| Formula | Symmetry | Functional | Formation energy [eV per atom] |
|---|---|---|---|
| monoclinic Mg<sub>2</sub>CdZnS<sub>4</sub> | #8 | DFT-PBEsol | -1.1 |
| trigonal ZrTi<sub>2</sub>Pt<sub>3</sub>Si<sub>3</sub> | #156 | DFT-r2SCAN | -1.1 |